First-principles data

amorphous oxide with a metal composition of In:Ga:Zn = 1:3:2, Zn atom (with a share of the trapped electrons; neighbours O at 1.92, 1.92 and 1.98 Å; nearest metal Ga at 2.51 Å; 4.36 Å from the defect) at an O vacancy holding one H (charge -1; as H on metal; the missing O was bonded to 2 In, 1 Ga and 1 Zn; nearest metals In at 2.0 Å, In at 2.2 Å, Ga at 2.2 Å, Zn at 2.3 Å and Ga at 3.5 Å) | LAK ΔSCF on r2SCAN geometries (remark: not checked against measurements; a learned potential made the glass; metals trap two of the electrons, and in HSE06 such forms are almost never as stable as charge +1; without the cell's charged background, about 0.2 eV higher per unit of positive charge) | core-level Zn 2p binding-energy shift (relative to its element's mean in the defect-free film): 0.19 eV